First-principles data

[LDA+SOC] ordered GaTe0.5Se0.5, two-dimensional crystal, two layers, parallel, Te over Ga (remark: doubtful): VBM depth below vacuum = 5.36 eV
[PBEsol] PbBr2, sheet, two layers, turned 180°, Br over Pb: VBM depth below vacuum = 6.95 eV
[rev-vdW-DF2] SnBiSbS4, two-dimensional crystal, two layers, turned 180°, S over a deeper S (remark: doubtful): VBM depth below vacuum = 5.94 eV
[PBE+D3] GaS, two-dimensional crystal, two layers, turned 180°, S over Ga: VBM depth below vacuum = 6.01 eV